1. ZrSnS₂Se₂ in Cm, #8: BEEF-vdW calculated HOMO-LUMO energy gap ΔEHL 0.052 eV
2. MgHg₃SeTe₃(11-20) slab in R3m, #160, 4.5 Å thick: r²SCAN+D4 E_vac − E_VBM 5.50 eV